First-principles data

sphalerite-type Al0.67Sc0.33N with Gd occupying 12.5% of the cation sublattice, zero external stress, random alloy modelled by one Al26Sc16Gd6N48 SQS
functional: r2SCAN+rVV10
effective coordination number of nitrogen: 3.7
average length of bonds to N: 1.987 Å

Ta2C (space group P-3m1), V_C–H complex, H in 6-fold Ta coordination
functional: DFT-r2SCAN
minimum H-Ta distance: 2.22 Å
off-centre distance of hydrogen from the closest ideal carbon site (vacated): 0.00 Å

gaseous In(iPr)3, name: triisopropylindium
functional: binary-encounter-Bethe (BEB) theory on Hartree-Fock orbitals with an ωB97M-V threshold
remark: not checked against measurements
σ_ion (total, electron impact, 8 eV): 0.0620 Å²
σ_ion (total, electron impact, 10 eV): 0.983 Å²
σ_ion (total, electron impact, 12 eV): 1.85 Å²
σ_ion (total, electron impact, 15 eV): 4.31 Å²
σ_ion (total, electron impact, 20 eV): 10.6 Å²
σ_ion (total, electron impact, 30 eV): 19.9 Å²

the gas-phase dissociation BH2(SiH3)⁻ → BH(SiH3) + H⁻
functional: ωB97M-V//ωB97X-D3(BJ)
remark: not checked against measurements
dissociation energy at 0 K: 4.35 eV

P21/m AuAl(010) with one adsorbed H atom per cell, 160 Å² surface cell, cell with β = 92°
functional: PBEsol + Boltzmann transport
remark: the same calculation in r2SCAN missed its lab check on pure metals; a wider cell would probably scatter more
non-specularity 1 − p of electron scattering (0 if specular): 0.313
resistivity increase due to surface scattering times film thickness, per surface, for thick films, averaged over the direction of current flow: 6.28 μΩ cm nm
Δρ·d per surface, thick-film limit, I ∥ [100]: 8.39 μΩ cm nm
added resistivity times thickness per surface of a thick film (current perpendicular to [100]): 4.18 μΩ cm nm
σ_d (diffuse scattering, per defect): 14.5 Å²
Δ(ρd) at 1 defect/nm², relative to the clean surface: 2.90 μΩ cm nm

W_Si defect 1.4 Å beneath the Si-terminated MnP-type RhSi(011) surface, axis convention b < a < c
functional: r2SCAN+rVV10 on rescaled rev-vdW-DF2 geometries
remark: the same calculation in rev-vdW-DF2 missed its lab check on pure metals; a whole plane shifted sideways, so it may depend on the slab's size
energy to replace one silicon atom with tungsten using the elemental solids as reservoirs: 3.45 eV

a-InGaO (In:Ga = 3:1), O atom (bonded to 3 In and 1 Ga; to 2 In and 1 Ga without the defect; 2.67 Å from the defect) at interstitial H (charge -1; as H on metal; nearest metals Ga at 1.5 Å, In at 2.3 Å, In at 2.5 Å, In at 3.3 Å and Ga at 3.4 Å)
functional: DFT-r2SCAN
remark: such values missed their lab check; a learned potential made the glass; usually not the lowest form at this charge; includes a lasting rearrangement of the glass
¹⁷O quadrupole coupling C_Q (eQV_zz/h): -3.69 MHz
η (EFG): 0.37

Be-substituted rocksalt MgO (2 Be_Mg per 16-f.u. cell), one quasi-random cell, (001) film at 0% biaxial strain, space group Cm
functional: DFT (LDA)
remark: not checked against measurements
E(strained) − E(stress-free): 0.0 meV per formula unit
average in-plane stress (tensile positive): 0.0 GPa

tetragonal (P42/nmc) HfO2 with Gd on 6.25% of the cation sites and compensating vacancies on 1.56% of the O sites, clamped to the polar phase's (001) plane at -2% biaxial strain, in its own lowest orientation, one quasi-random Hf30Gd2O63 cell
functional: DFT (LDA)
remark: not checked against measurements
average ion-clamped dielectric constant ε_∞: 5.19

180° ferroelectric domain wall parallel to (100) in the polar orthorhombic (Pca2_1) phase of HfO2, -1.5% a-axis and 0% b-axis strain transverse to the polar axis, tetragonal pattern maintained, polar layers in registry
functional: DFT-PBEsol
remark: not checked against measurements
domain wall energy per unit area: 236 mJ/m²
domain-wall migration barrier for a one-step shift of the whole wall, with O staying in its cation tetrahedron: 103.1 mJ/m²
polarization jump across the domain wall, O kept within its cation tetrahedron: 113.1 μC cm⁻²

bare β-Ga2O3(010), reaction GaCl3(py)* + pyridine(g) → GaCl3(py)2* (py = pyridine) at a top Ga atom (originally bonded to 3 O), 1.37 nm² cell
functional: rev-vdW-DF2//r2SCAN+rVV10
remark: not checked against measurements; a state may be metastable; crowded by its periodic images; the surface is metastable, as it has a lower form
reaction energy of ligand uptake: -0.45 eV

a single In adatom on bare θ-TaN(0001), ending in Ta, unreacted with the surface
functional: r2SCAN+rVV10
remark: this method missed its lab check; the program warned about an electronic state; the slab's magnetism may be an artefact
single-atom adsorption strength relative to the gas-phase atom (higher = more strongly bound): 3.48 eV

amorphous InGaZnO4, O atom (bonded to 1 In, 1 Ga and 2 Zn; 3.36 Å from the defect) at interstitial H (charge -1; as a hydroxyl; nearest metals Zn at 2.2 Å, Zn at 2.3 Å, Ga at 2.4 Å, In at 2.7 Å and In at 3.0 Å)
functional: DFT-r2SCAN
remark: such values missed their lab check; a learned potential made the glass; it may ionize in a larger cell; metals trap two of the electrons, and in HSE06 such forms are almost never as stable as charge +1; includes a lasting rearrangement of the glass; the sign means little, as η is near 1
¹⁷O quadrupole coupling C_Q (eQV_zz/h): 2.31 MHz
η (EFG): 0.97

AlH(CH3)F* → Al(CH3)F* + H* on Al/Ir-terminated IrAl(110)
functional: harmonic transition-state theory on r2SCAN+rVV10//rev-vdW-DF2
remark: the same calculation in rev-vdW-DF2 missed its lab check on barriers; a bond is so stretched that an adsorbate may be little more than its pieces; no saddle was found on the path
log10 k_f(200 °C) in s⁻¹: 11.2
log10 k_f(300 °C) in s⁻¹: 11.7
log10 k_f(400 °C) in s⁻¹: 12.0

an adlayer of atomic Cl on Si/Ti-terminated C54-TiSi2(131) (axes a < b < c), 1.11 nm² cell
functional: RPBE//rev-vdW-DF2
remark: not checked against measurements; the surface itself rearranges; at best metastable in rev-vdW-DF2; a forced packing, past saturation
E_f per adsorbate at 11.8 nm⁻² (average, referenced to Cl2(g)): -1.09 eV

the reaction SiHI3* → SiHI2* + I* on Si-terminated TaSi2(10-12)
functional: harmonic transition-state theory on r2SCAN+rVV10//rev-vdW-DF2
remark: the same calculation in rev-vdW-DF2 missed its lab check on barriers
log10 k_f(200 °C) in s⁻¹: 10.1
log10 k_f(300 °C) in s⁻¹: 10.5
log10 k_f(400 °C) in s⁻¹: 10.8
log10 γ at 300 °C, γ = reaction probability per gas-surface collision: -1.4

ZrSi2 (space group Cmcm), (011) facet, outer planes as cut: Si2/Zr/Si/Si at depths of 0.0/0.5/0.7/1.1 Å, axes: 3.7 × 14.8 × 3.7 Å
functional: rev-vdW-DF2
remark: not checked against measurements; the surface reconstructs far from this termination
electron work function: 4.59 eV
experimental value: ZrSi2 (Cmcm): work function = 3.8 eV (298 K)

HfN (space group Fm-3m), brittle cleavage parallel to the (110) crystallographic plane
functional: DFT-r2SCAN
remark: this method missed its lab check; r2SCAN probably overstates the clean faces' magnetism; leaves out plastic flow and lattice trapping
lowest mode-I Griffith critical stress intensity K_G among all crack-front directions: 1.42 MPa m^0.5
Griffith K_Ic for the toughest crack-front direction: 1.51 MPa m^0.5

gaseous SiF3(NMe2), name: (dimethylamino)trifluorosilane
functional: ωB97X-D3(BJ)
Hirshfeld charge of the silicon atom: 0.60 e
charge on each fluorine atom by Hirshfeld partitioning: -0.19 e
net Hirshfeld charge on the dimethylamide ligand: -0.02 e

a-SiO2 (4.1 OH/nm²), reaction Ru(tmm)(CO)3 → Ru(tmm)(CO)2* + CO (Ru(tmm)(CO)3 = tricarbonyl(trimethylenemethane)ruthenium) at a full inhibitor layer of tris(dimethylamino)(methyl)silane (bound by SiMe(NMe2)3 + H* → SiC5H15N2* + C2H7N; 1.4 per nm²), less one molecule per cell,, in-plane cell area 1.45 nm²
functional: ωB97M-V//r2SCAN+rVV10
remark: not checked against measurements; an unconfirmed saddle; one patch of a glass that a learned potential made; the slab has a lower form
saddle-point energy relative to the isolated reactants: 0.84 eV
E_a from the adsorbed state: 1.69 eV
inhibitor-induced shift in transition-state energy (inhibited minus uninhibited surface, each at its best site): 0.00 eV

an O vacancy near the interface of orthorhombic Hf0.5Zr0.5O2(100) on amorphous SiO2, 0.4 Å into the orthorhombic Hf0.5Zr0.5O2 from interface 2, at a site bonded to 1 Hf + 1 Zr
functional: DFT-HSE06
remark: one site in one model; a metastable level; this method missed its lab check
vertical level above valence band of orthorhombic Hf0.5Zr0.5O2 (charge +1 to 0): 5.52 eV
E(q = 0, geometry of q = +1) − E(q = 0, relaxed geometry): 1.00 eV
vertical level above valence band of orthorhombic Hf0.5Zr0.5O2 (charge 0 to +1): 3.45 eV
E(q = +1, geometry of q = 0) − E(q = +1, relaxed geometry): 1.07 eV
ΔQ between the relaxed geometries of charge states +1 and 0: 3.6 amu^½ Å

(0001) slab in vacuum with 6 cation layers cleaved from bulk wurtzite AlN (space group P6_3mc), 2×2 periodicity, ion pairs adsorbed at 3 per 33 Å², OH⁻ on the positive side and H⁺ on the negative side
functional: HSE06 on r2SCAN+rVV10 geometries
remark: not checked against measurements
surface formation energy (mean of both faces, relative to the crystal and free H2O at 0 K): -0.04 J/m^2
relative energy (bulk P63mc wurtzite plus free H2O at 0 K set to zero): -7.2 meV per cation

unpassivated Mo(110) surface, reaction MoCl5 → MoCl4* + Cl* (dissociative adsorption), in-plane supercell area 1.12 nm²
functional: rev-vdW-DF2//r2SCAN+rVV10
remark: not checked against measurements
energy change from the separated reactants to the product, at the best site located: -7.68 eV

native oxide of Co metal (wurtzite CoO(0001) model, 5.7 bridging OH groups per nm²), reaction OH* + BuSH → SBu* + H2O (BuSH = butanethiol), in-plane cell area 1.40 nm²
functional: rev-vdW-DF2//r2SCAN+rVV10
remark: r2SCAN+rVV10 missed its lab check on barriers; this method nearly closes the oxide's gap
saddle-point energy relative to the isolated reactants: -0.95 eV

H loss from Si2H6* to give SiH3SiH2* and H* on the Si-terminated (112) facet of tetragonal-phase MoSi2 already carrying 19.4 Mo adatoms per nm², slab cell with a surface area of 1.24 nm²
functional: rev-vdW-DF2
remark: this method missed its lab check on clean surfaces' barriers; the surface itself rearranges; the layer rearranges into a lower form than its reference; only an estimate, as no saddle converged
apparent activation energy relative to the gas-phase reactant: -3.25 eV

a 6-atom Nb cluster on monolayer h-BN, lowest form found, unreacted with the surface
functional: HSE06+D3(BJ)//r2SCAN+rVV10
remark: the same calculation in r2SCAN+rVV10 missed its lab check
energy per atom to break the cluster up completely into isolated adatoms on the surface: 3.01 eV
average binding energy per atom of the supported cluster, free-atom reference (positive = bound): 3.92 eV
dissociation energy into adsorbed 4-atom and 2-atom clusters: 4.65 eV

amorphous mixed oxide of indium, gallium and zinc in the atomic proportions 1:1:4, O atom (bonded to 1 In, 1 Ga and 2 Zn at 1.87 to 2.17 Å), sample 2, generated by quenching, no defect introduced
functional: DFT-r2SCAN
remark: such values missed their lab check; a learned potential made the glass
¹⁷O quadrupole coupling C_Q (eQV_zz/h): 2.24 MHz
η (EFG): 0.46

surface reaction AlCl(ads) + H(ads) → Al(ads) + HCl(ads) on Co(0001)
functional: optB88-vdW//rev-vdW-DF2
remark: this method puts whole depositions too far uphill
energy of reaction with all species adsorbed separately: 2.26 eV

gas-phase reaction Si(CH3)3(N(CH3)2) + Si(OH)3(Si(OH)3) → Si(CH3)3(Si(OH)3) + Si(OH)3(N(CH3)2), second reactant: a molecular model of an oxygen vacancy, which is an Si-Si bond; surface modeled: silica
functional: transition-state theory with Eckart tunneling on PBE0-D3(BJ)//ωB97X-D3(BJ)
remark: not checked against measurements; part of the path wasn't followed, so the barrier may be higher
log₁₀[k_∞(100 °C)/(cm³ molec⁻¹ s⁻¹)]: -33.5
log₁₀[k_∞(200 °C)/(cm³ molec⁻¹ s⁻¹)]: -30.3
log₁₀[k_∞(300 °C)/(cm³ molec⁻¹ s⁻¹)]: -28.2
log₁₀[k_∞(400 °C)/(cm³ molec⁻¹ s⁻¹)]: -26.7

gaseous CH2ClI, name: chloroiodomethane
functional: ωB97M-V//ωB97X-D3(BJ)
remark: not checked against measurements
adiabatic electron affinity (anion is a weakly bound complex of fragments): 1.17 eV

the gas-phase dissociation SiF2(NHtBu) → SiF(NHtBu) + F
functional: r2SCAN-D4//ωB97X-D3(BJ)
remark: not checked against measurements
BDE(0 K): 4.79 eV

reaction Pt(PF3)4(g) + SiH3CH3(g) → PtSi(s) + 4 PF3(g) + H2(g) + CH4(g)
functional: RPBE//rev-vdW-DF2
remark: this method missed its lab check, putting depositions too far uphill
reaction energy from total electronic energies: -0.12 eV
Gibbs reaction energy at 200 °C, all gases at 1 bar each: -3.09 eV
Gibbs reaction energy at 300 °C, all gases at 1 bar each: -3.65 eV
Gibbs reaction energy at 400 °C, all gases at 1 bar each: -4.21 eV